First-principles data

Ni2IrPtCu2Al2 (P-4m2)
functional: LDA
density of states within about 0.2 eV of the Fermi level: 0.565 states/eV per atom